Calculated properties

crystal, symmetry, case, method, theoretical bandgap energy [eV]
trigonal GeSi2, P3m1, +1% uniaxial strain parallel to [0001], LDA (VWN), 0.42